Computed values

## Rb₂CrF₅ (P4/mmm, no. 123), (001) plane strained biaxially by +4.5%, remaining dimensions unchanged
r2SCAN results
net magnetic moment: 0.0 μB per atom